HISS predicts that nitrogen incorporated in place of oxygen in an amorphous oxide of In, Ga and Zn in the atomic ratio 4:1:1 (at an O site with original In–O bond lengths of 2.14, 2.18, 2.24 and 2.40 Å) (remark: a learned potential made the glass; not checked against measurements, and a related check on crystals missed; one site in one model) has a reaction energy ΔE for V_O (charge 0) + ½N2 → filled site (charge -1) with EF at the conduction band minimum (negative if favourable) of 0.29 eV and a reaction energy ΔE for V_O (charge +2) + ½N2 → filled site (charge -1) with EF at the conduction band minimum (negative if favourable) of -0.79 eV.
transition-state theory on optB88-vdW//r2SCAN+rVV10 predicts that the reaction C11H19O2* + H2O → Hthd + OH* at a full inhibitor layer of 2,2,6,6-tetramethyl-3,5-heptanedione (enol) (bound by Hthd → C11H19O2* + ½ H2; 1.3 per nm²) on bare Cu(111) surface (A = 1.48 nm², P = 10 Pa) (remark: r2SCAN+rVV10 missed its lab check on layers' densities and losses) has an Arrhenius desorption energy E_des of the gaseous product, T = 250 °C of 1.05 eV, a log10 of the first-order rate constant for desorption of the gaseous product in s⁻¹ at 250 °C of 7.9 and a log10 of the fraction of impinging molecules that react at 250 °C of -5.6.
PBEsol gives wurtzite Al0.67Sc0.33N with La on 16.7% of the cation sites ((0001) film at +1% biaxial strain, one quasi-random Al24Sc16La8N48 cell) (remark: not checked against measurements) an a of 3.454 angstrom and a cell length c of 5.063 angstrom.
B2GP-PLYP-D3(BJ)//ωB97X-D3(BJ) gives the gas-phase dissociative ionization e⁻ + HfCp(NMe2) → HfCp⁺ + NMe2 + 2 e⁻ (remark: not checked against measurements; a ground state's spin is unsure) a thermodynamic energy threshold E_thr at 0 K of 9.90 eV.
PBE0-D3(BJ)//ωB97X-D3(BJ) predicts that the gas-phase ion-pair formation e⁻ + AsH(OMe) → AsH⁻ + OCH3⁺ (rearranged) + e⁻ (remark: not checked against measurements) has a thermodynamic energy threshold E_thr at 0 K of 9.01 eV.
DD-r2SCAN predicts that a nearest-neighbor Mg_Al–B_Al pair in aluminum nitride (ground-state configuration in each charge state) (remark: not checked against measurements) has a lowest diagonal component of the elastic dipole tensor in its principal axes, for charge state -1 and a Fermi level at the valence band edge (positive if it swells the crystal) of -13.8 eV, a middle of the three eigenvalues of the elastic dipole P, charge state q = -1, Fermi level pinned at the VBM, P > 0 for expansion of -4.0 eV and a highest elastic dipole principal value for the defect with charge -1, Fermi level at the top of the valence band (expansion positive) of -1.6 eV.
harmonic transition-state theory on optB88-vdW//rev-vdW-DF2 predicts that MoBr4* → MoBr3* + Br* on Mo(110) precovered with 5.3 Br/nm² (slab area 1.12 × 10⁻¹⁴ cm² per cell) (remark: the same calculation in rev-vdW-DF2 missed its lab check on clean surfaces' barriers; the barrier may be too high, as the path starts above the reactants' lowest state; no saddle, and the path may rise further) has a log10 γ (reaction probability per gas-phase collision with the surface, no blocking by the layer, 300 °C) of 0.0.
r2SCAN+rVV10 predicts that the reaction NH2(surface) + HF(g) → F(surface) + NH3(g) on NH2/NH3-terminated GaN(0001) (3:1, one ligand on every top Ga) after NH2-to-F exchange at 8.6 sites/nm² (periodic surface cell, 1.05 nm² in area) (remark: not checked against measurements; the polar slab has an unscreened field) has a mean energy change of the reaction on going from zero to this coverage of -0.85 eV and a ΔEr averaged over the coverage interval starting at 5.7 nm⁻² and ending at this coverage of -0.50 eV.